Simulation summary

formula, symmetry, system, method, result
Zn5S3Se2, R3m, -1.5% uniaxial strain along [0001], PBEsol, average electron effective mass 0.14 m0
AgLaPt2Al2, P-3m1, on the lattice of MgLaPt2Al2, r²SCAN, mean density of states in a window of roughly ±0.2 eV centred on E_F 0.513 states/eV per atom